Simulation summary

1. InGaZnO4 (amorphous, initially clean) + 15.5 H(ads) per nm², 1.16 nm² cell: r2SCAN+rVV10 (remark: a rebuilt layer, which a real surface needn't reach; electrons probably enter the slab's conduction band, so it's sensitive to the cell and method; one patch of a glass that a learned potential made) mean Bader charge before the modification (surface Ga bonded to 1 H of the added atoms) 1.92 e, mean Bader charge after the modification (surface Ga bonded to 1 H of the added atoms) 1.68 e, mean length of the intact back bonds to O before the modification (surface Ga bonded to 1 H of the added atoms) 1.880 Å, mean length of the intact back bonds to O after the modification (surface Ga bonded to 1 H of the added atoms) 1.909 Å
2. cubic niobium monocarbide: RPBE lattice constant a 4.504 Å [measured: a = 4.461 Å (γ, fcc (rock-salt))]
3. clean alpha-Al2O3 (0001), reaction MoF6 → MoF5* + F* (dissociative adsorption), 1.37 nm² cell: r2SCAN+rVV10 (remark: the saddle covers only part of the step; the saddle may be that of another motion) zero-point correction to the transition-state energy (relative to the separated reactants) 0.03 eV
4. amorphous ZrO2 between TiN(001) electrodes with 5.2 more O per nm², Zr atom (bonded to 6 O at 1.91 to 2.21 Å; 3.2 Å into the amorphous ZrO2 from the electrode's outer plane) in a stack: r2SCAN meta-GGA (remark: one small model of the interface) Bader charge of Zr (ground state) 2.65 e, gain of electrons on the atom with a core hole (in the bands within about 1 eV of the Fermi level) 0.35
5. free-standing (011) slab of polar orthorhombic (Pca21) HfO2 with 6 cation layers, polar axis c, with 3 H2O taken up on each face and 1 × (H⁺ taken off on the positive face and H⁺ added on the negative face) per 37 Å² cell: HSE06 on r2SCAN+rVV10 geometries (remark: this method missed its lab check; some molecules are loosely bound and turn easily; sensitive to the arrangement of H; the k-mesh can miss a band edge) ionisation energy (from the bulk band edge, polarization's positive face) 7.28 eV, ionisation energy (from the bulk band edge, polarization's negative face) 7.42 eV
6. alpha-quartz SiO2 (P3221), vacancy of O next to a vacancy of O, charge +1, spin 1/2, about C1 symmetry, nucleus: Si with 4 O at 1.58 to 1.81 Å, part of the defect, 4.85 Å from the atom with the most spin: PBEsol on HSE06 geometries (remark: this charge is never the stable one; the isotropic part lacks core polarization) isotropic ²⁹Si hyperfine coupling a 0.13 MHz, axial ²⁹Si hyperfine coupling b (A∥ = a + 2b) -0.16 MHz
7. fragmentation of gaseous Mo(OAc)2 into Mo(OAc) and OAc⁻ upon electron capture: B2GP-PLYP-D3(BJ)//ωB97X-D3(BJ) (remark: not checked against measurements) thermochemical threshold energy at 0 K 2.37 eV
8. 3C-silicon carbide (F-43m), Cu_Si center, neutral, 3 unpaired electrons, 1e20 defects/cm³: r2SCAN + T-matrix and Boltzmann transport (remark: this method missed its lab check; leaves out scattering by the defect's spin or reorientation) mean phonon-defect scattering rate (2 THz) 0.24 ns⁻¹, mean phonon-defect scattering rate (3 THz) 1.9 ns⁻¹, mean phonon-defect scattering rate (4 THz) 17 ns⁻¹, mean phonon-defect scattering rate (6 THz) 180 ns⁻¹, mean phonon-defect scattering rate (8 THz) 70 ns⁻¹, mean phonon-defect scattering rate (12 THz) 98 ns⁻¹
9. Rh_Zr substitutional defect in amorphous Ru50Zr50, mean over sites: r2SCAN meta-GGA (remark: not checked against measurements; a learned potential made the glass; only 1 site gave a value) substitution energy (against bulk Rh and bulk Zr) 1.18 eV
10. a-InGaZnO (In:Ga:Zn = 4:2:3), Zn atom (bonded to 5 O; 2.57 Å from the defect) at an O vacancy holding two H (charge +2; as one H on metal and a hydroxyl; the missing O was bonded to 2 In and 2 Ga; nearest metals Ga at 1.8 Å, Ga at 2.2 Å, In at 2.4 Å, In at 2.5 Å and Zn at 3.5 Å): r2SCAN meta-GGA (remark: such values missed their lab check; a learned potential made the glass) quadrupole coupling C_Q of ⁶⁷Zn 22.1 MHz, field-gradient asymmetry η 0.44
11. CH2C(CH)OH adsorbed on Pt(111): RPBE//rev-vdW-DF2 (remark: the same calculation in rev-vdW-DF2 missed its lab check) formation energy (against CH4(g), H2O(g) and H2(g)) 4.23 eV
12. polar orthorhombic (space group No. 29) ZrO2 co-substituted with Gd (6.25% of cation sites) and Ce (3.12% of cation sites) plus compensating O-site vacancies (1.56% of O sites), stress-free, one quasi-random Zr29Gd2CeO63 cell, uniform polarization reversal with the polar and spacer layers swapping roles: HSE06 on r2SCAN+rVV10 geometries (remark: 4f levels left out) computed band gap (at the transition state) 3.81 eV
13. pair of neutral S and Au atoms in vacuum, lowest electronic state found, head-on collision, by centre-of-mass energy: scalar-relativistic LDA (remark: not checked against measurements) distance of closest approach (at 1000 eV) 0.597 Å, distance of closest approach (at 3000 eV) 0.4199 Å
14. polar orthorhombic (space group No. 29) Hf0.5Zr0.5O2 co-substituted with Gd (3.12% of cation sites) and Sc (3.12% of cation sites) plus compensating O-site vacancies (1.56% of O sites), stress-free, one quasi-random Hf15Zr15GdScO63 cell, single domain, axis 1 the long one and 3 along the polarization as counted from fluorite: HSE06 hybrid DFT (remark: not checked against measurements) elastic constant C11 353 GPa, elastic constant C22 398 GPa, elastic constant C33 398 GPa, elastic constant C23 129 GPa, elastic constant C13 106 GPa, elastic constant C12 138 GPa
15. gaseous SnCl2(C2H4), name: dichloro(ethylene)tin: binary-encounter-Bethe (BEB) theory on Hartree-Fock orbitals with an ωB97M-V threshold (remark: not checked against measurements) total electron-impact ionization cross section at 70 eV 15.3 Å², total electron-impact ionization cross section at 100 eV 14.5 Å², total electron-impact ionization cross section at 200 eV 11.1 Å², total electron-impact ionization cross section at 500 eV 6.28 Å², total electron-impact ionization cross section at 1000 eV 3.75 Å²
16. SiH2F2* on Mo(111): optB88-vdW//rev-vdW-DF2 (remark: the same calculation in rev-vdW-DF2 missed its lab check; some starts fell apart, so it may be short-lived) adsorption energy (negative if bound) -1.41 eV, formation energy (against HF(g), SiH4(g) and H2(g)) -3.99 eV
17. beta-Ga2O3 (C2/m), interstitial H next to interstitial O, in its lowest form at each charge: HSE06 hybrid DFT (remark: not checked against measurements) lowest principal value of the elastic dipole (positive if it expands the crystal) (charge +1, Fermi level at the valence band top) 7.7 eV, middle principal value of the elastic dipole (positive if it expands the crystal) (charge +1, Fermi level at the valence band top) 11.0 eV, highest principal value of the elastic dipole (positive if it expands the crystal) (charge +1, Fermi level at the valence band top) 19.1 eV
18. CuBaSb (P6_3/mmc), r2SCAN structure: r2SCAN + SOC + Boltzmann transport with a constant mean free path (remark: the same calculation in r2SCAN missed its lab check; without dispersion, so weakly bound layers or chains may lie too far apart; its Fermi surface is small, so slight doping could change this greatly; it has a gap, or nearly one, in some functional, so may be no metal; the mean Hall coefficient's sign depends on the scattering that is assumed; so anisotropic that a polycrystal's value can lie far from the mean) ordinary weak-field Hall coefficient at 295 K (negative if electron-like) (field along a) -211 ×10⁻¹⁰ m³/C, ordinary weak-field Hall coefficient at 295 K (negative if electron-like) (field along c) 58.8 ×10⁻¹⁰ m³/C, ordinary weak-field Hall coefficient at 295 K (negative if electron-like) (averaged over directions) -121 ×10⁻¹⁰ m³/C
19. gas-phase reaction IrI4 → IrI3 + I: ωB97M(2)//PBE0-D3(BJ) (remark: not checked against measurements; a ground state's spin is unsure) bond dissociation enthalpy at 298 K 171.3 kJ/mol
20. gas-phase dissociation AlMe2Ph → AlMe2 + Ph: r2SCAN-D4//ωB97X-D3(BJ) (remark: not checked against measurements) bond dissociation energy at 0 K 3.71 eV
21. zinc(II) oxide, nearest-neighbor Na_Zn–V_Zn pair, in the lowest form on its migration path: HSE06 hybrid DFT (remark: the pair may not be bound; a rival form or path lies close; not checked against measurements) lowest principal value of the elastic dipole (positive if it expands the crystal) (charge -3, Fermi level at the valence band top) 8.0 eV, middle principal value of the elastic dipole (positive if it expands the crystal) (charge -3, Fermi level at the valence band top) 8.1 eV, highest principal value of the elastic dipole (positive if it expands the crystal) (charge -3, Fermi level at the valence band top) 8.5 eV
22. aqueous cleavage of the Si-H bond of Si-H on the dimer of a nine-atom cage cut from Si(100) and capped with H (a cluster model of silicon) by OH⁻, 3 further explicit waters, etchant at 1 mol/L, associative path: PBE0-D3(BJ)/SMD//B3LYP-D4 (remark: this method missed its lab check) Gibbs energy barrier at 25 °C (largest rise from the reactants or any minimum reached first) 70.4 kJ/mol, log10 of the Eyring rate per bond in s⁻¹ (25 °C, 1 mol/L of etchant) 0.5
23. Si-O bond breaking by HF2⁻(aq) in SiO2 modeled as a Si(OH)F2-OSiH3 cluster, 3 further explicit waters, etchant at 1 mol/L, associative path: DLPNO-CCSD(T)/CBS//B3LYP-D4 plus ωB97M-V/SMD solvation (remark: this method missed its lab check) Gibbs energy barrier at 25 °C (largest rise from the reactants or any minimum reached first) 37.9 kJ/mol, log10 of the Eyring rate per bond in s⁻¹ (25 °C, 1 mol/L of etchant) 6.1
24. gaseous Mo(dmae)2, name: bis(2-dimethylaminoethoxo)molybdenum: ωB97X-D3(BJ) (remark: a ground state's spin is unsure) Hirshfeld charge on the Mo atom 0.37 e, Hirshfeld charge on each 2-dimethylaminoethoxo ligand -0.19 e, Hirshfeld spin population on the Mo atom 3.46, Hirshfeld spin population on each 2-dimethylaminoethoxo ligand 0.27
25. decomposition of adsorbed CH2C to adsorbed CH2 and adsorbed atomic carbon on the Rh(111) surface: optB88-vdW//rev-vdW-DF2 (remark: the same calculation in rev-vdW-DF2 missed its lab check) activation barrier from the adsorbed reactant 1.63 eV
26. SiH3CH2SiH2 + H⁺ + 2e⁻ channel in the electron ionization of gas-phase CH2(SiH3)2, parent molecule: 1,3-disilapropane: PBE0-D3(BJ)//ωB97X-D3(BJ) (remark: not checked against measurements) thermochemical threshold energy at 0 K 17.33 eV
27. ZnO (space group P6_3mc) doped with 8.8×10²⁰ cm⁻³ of Ga replacing 2.08% of the Zn atoms, periodic array of neutral dopants, at the undoped r2SCAN lattice, no spin-orbit coupling: TASK on r2SCAN geometries (remark: the same calculation in HSE06 missed its lab check) Fermi level above the valence band edge 2.975 eV, rise of the absorption edge 1.027 eV, optical effective mass of the electrons 0.431 m_e, unscreened plasma energy 1.68 eV
28. Ta segregated to the coincidence interface between Mo(110) and N-terminated wurtzite AlN(000-1), one solute atom per 0.84 nm², matched at 6:5 surface cells, rotated by 19.5°, AlN strained by 1.4% and -0.6%: r2SCAN meta-GGA (remark: not checked against measurements; an idealized interface, with no sites tried inside the AlN; includes a transfer of charge that parted faces wouldn't have) free-surface segregation energy from a substitutional site in bulk Mo (negative if bound) (solute on the AlN fracture surface) -3.37 eV
29. wurtzite GaN with Sr on 4.17% of the cation sites and Ti on 4.17% of the cation sites, stress-free, one quasi-random Ga44Sr2Ti2N48 cell: r2SCAN meta-GGA (remark: not checked against measurements) longitudinal sound speed along c at open circuit 7.72 km/s
30. amorphous In-Ga-Zn oxide (In:Ga:Zn = 2:1:2), O atom (neighbours Ga at 1.82 Å (which has 4 O), Ga at 1.85 Å (5 O), Zn at 2.10 Å (5 O); 3.34 Å from the defect) at an O vacancy holding one H (charge +1; as H on metal; the missing O was bonded to 2 In and 2 Zn; nearest metals In at 2.1 Å, In at 2.3 Å, Zn at 2.5 Å, Zn at 3.1 Å and In at 3.7 Å): HSE06 on r2SCAN geometries (remark: such values missed their lab check; a learned potential made the glass) quadrupole coupling C_Q of ¹⁷O 3.96 MHz, field-gradient asymmetry η 0.34
31. clean W(110), Si atom (in ClSi; bonded to Cl, and to 3 W of the surface) of the adsorbed product of the step SiH2Cl2 → SiH2Cl* + Cl*, coverage 0.88 per nm²: PBEsol ΔSCF on r2SCAN+rVV10 geometries (remark: its lab check passed, but had no case like this; the product may have lower forms) core-level Si 2p3/2 binding energy (from the Fermi level, calibrated to one measured line) 100.48 eV
32. SiMe3(NMe2) adsorbed on bare RuAl(110), coverage 1.00 per nm², intact: rev-vdW-DF2 (remark: the same calculation in r2SCAN+rVV10 missed its lab check) adsorption energy (negative if bound) -1.09 eV